Simulation summary

rVV10 predicts that 2H-tungsten telluride (remark: without LO-TO splitting) has an ω_max(Γ) of 231 cm⁻¹.

DFT-PBEsol predicts that Ba1 Ge2 O6 Pb1 (space group No. 225) (remark: without LO-TO splitting) has an ω_max(Γ) of 702 cm⁻¹.

DFT-PBEsol gives Ag2 Br3 Cs1 (space group No. 71) (remark: without LO-TO splitting) an ω_max(Γ) of 156 cm⁻¹.

PET-OMAD-S (machine-learned potential) gives Hg1 Pb3 Se3 Te1 (space group No. 160) (at a pressure of 6 GPa) (remark: without LO-TO splitting) an ω_max(Γ) of 159 cm⁻¹.

PET-OMat-S (machine-learned potential) predicts that Ga1 Ni1 Ta1 (space group No. 216) ((001) biaxial strain, ε∥ = +2%, ε⊥ = 0) (remark: without LO-TO splitting) has an ω_max(Γ) of 248 cm⁻¹.

DFT-PBEsol predicts that Ag1 Ga2 Sc1 (space group No. 225) (remark: without LO-TO splitting) has an ω_max(Γ) of 219 cm⁻¹.

DFT-r2SCAN predicts that HfAl5 (space group Cmmm) (-1% uniaxial strain along [001]) (remark: without LO-TO splitting) has an ω_max(Γ) of 335 cm⁻¹.

DFT-HSE06 gives ScIr2Ga2 (space group I4/mmm) (on the lattice of LaIr2Ga2) (remark: without LO-TO splitting) an ω_max(Γ) of 236 cm⁻¹.

PET-OMat-S (machine-learned potential) predicts that Nb1 Pd8 Ta3 (space group No. 12) (remark: without LO-TO splitting) has an ω_max(Γ) of 206 cm⁻¹.

DFT-PBEsol gives Ag1 Cu1 In2 Se4 (space group No. 82) (remark: without LO-TO splitting) an ω_max(Γ) of 209 cm⁻¹.

DFT-PBEsol gives Mg2 Na1 P2 Rb1 (space group No. 99) (lattice fixed to that of KNaMg₂P₂) (remark: without LO-TO splitting) an ω_max(Γ) of 351 cm⁻¹.

PET-OMat-S+D3(BJ) (machine-learned potential) gives Cl6 Mg1 V2 (space group No. 12) (remark: not the ground state; without LO-TO splitting) an ω_max(Γ) of 327 cm⁻¹.

DFT-PBEsol gives Li7 O6 Ta1 (space group No. 146) ((112̄0)-plane biaxial strain: -1.5%) (remark: without LO-TO splitting) an ω_max(Γ) of 754 cm⁻¹.

PET-OMat-S (machine-learned potential) predicts that Hf1 Mo1 S8 Sn2 (space group No. 12) (at a pressure of 2 GPa) (remark: without LO-TO splitting) has an ω_max(Γ) of 332 cm⁻¹.

SG4 gives YP5 (space group P21/m) (+1.6% uniaxial strain along [010]) (remark: without LO-TO splitting) an ω_max(Γ) of 491 cm⁻¹.

DFT-r2SCAN gives ScZrSi2As2 (space group P4mm) (remark: without LO-TO splitting) an ω_max(Γ) of 276 cm⁻¹.